Simulation summary

tetragonal CsHI<sub>2</sub> (I4/mcm) by LDA (remark: without LO-TO splitting) -> highest Γ-point phonon frequency 953 cm-1
rhombohedral LuZn<sub>2</sub>SbO<sub>6</sub> (R3) by MACE-MPA-0 (machine-learned potential) -> volume per atom 12 Å^3/atom
rhombohedral MgCr<sub>3</sub>VTe<sub>8</sub> (R3m) by r2SCAN -> near-Fermi-level density of states (DOS, window half-width ≈ 0.4 eV) 0.353 states/eV per atom, spin polarization around the Fermi energy 49.65 %, largest single-site spin moment (m<sub>max</sub>) 3.250 Bohr magnetons
tetragonal Hf<sub>2</sub>MoPt (P4/mmm) by PBEsol -> elastic stiffness constant C<sub>13</sub> 126.8 GPa, elastic stiffness constant C<sub>33</sub> 304.8 GPa, elastic stiffness constant C<sub>44</sub> 67.03 GPa, Poisson's ratio (Hill) 0.332, polycrystalline longitudinal elastic wave velocity v<sub>l</sub> 4.313 km/s, transverse acoustic velocity v<sub>T</sub> in polycrystalline form 2.163 km/s